Calculated properties

o-hafnia (#29), defect pair of the hydrogen interstitial and substitutional lanthanum on the hafnium site (H_{i}–La_{Hf}), -1 charge state, S = 1/2, symmetry close to C1; r2SCAN on HSE06 geometries (remark: this charge is never the stable one; the electron may be partly the host's own); summed spin population Σρ(H): 0.49 electrons; summed spin population Σρ(Hf): 0.06 electrons; summed spin population Σρ(La): 0.01 electrons; summed spin population Σρ(O): 0.43 electrons